Calculated properties

Calculations on the (103) surface of ScZr2N3 [Immm] with RPBE (remark: on (103), next to N and Zr) yield a RPBE energy barrier for dissociative chemisorption of H2(g) of 0.77 eV, a transition-state energy ETS for dissociative adsorption of H2 with the RPBE functional of 0.77 eV and a final-state energy EFS for H2 dissociation (adjacent fragments, RPBE) of 0.55 eV.

With r²SCAN, we obtain for the SrNi4Sn2(1 0 0) surface [I4/mcm] (spin polarization neglected) a surface energy σ of 1.12 J/m².

With G₀W₀@r2SCAN, we obtain for cristobalite-type phosphorus oxynitride [I212121] a calculated smallest vertical QP gap minus fundamental QP gap (G₀W₀ without e–h interaction) of 0.53 eV.

Calculations on scandium tellurate [P321] with G₀W₀@r2SCAN yield a calculated Eg^QP (G₀W₀) of 5.79 eV.

Calculations on Co15B16As [Cm] with r²SCAN yield a bulk modulus B of 282 GPa.

Calculations on the neutral Te vacancy (VTe) in α-germanium telluride [R3m] with r2SCAN+rVV10 yield a vacancy-induced change in total magnetic moment of 0.00 Bohr magnetons.

With r²SCAN, we obtain for the Cd8Al8BiSb7Te8(1 3 -4) surface [P1] a surface energy σ of 0.41 J/m².

Calculations on the Ta2Ni7(3 1 0) surface [C2/m] (spin polarization neglected) with r²SCAN yield a surface energy σ of 2.47 J/m².

Calculations on Ba5P4 [Pnma] with r2SCAN+rVV10 yield a shallow-acceptor binding energy (hydrogenic effective-mass model) of 46.6 meV, an orbit radius of an acceptor-bound hole in the hydrogenic model of 7.1 Å and a static relative permittivity εr screening a point charge of 21.8.

Calculations on ZnInAsTe [R3m] with r²SCAN yield a calculated band gap of 0.62 eV.

Calculations on LuAsO4 [I41/amd] with derived from HSE06, and from the study of self-trapping (r2SCAN, with the carrier's self-interaction removed), with any spin-orbit correction yield a calculated band gap (including any spin-orbit correction) minus the self-trapped hole level depth of 4.18 eV.

With r²SCAN, we obtain for the Ti2AlSb3(1 1 1) surface [P-4m2] a work function φ of 4.37 eV.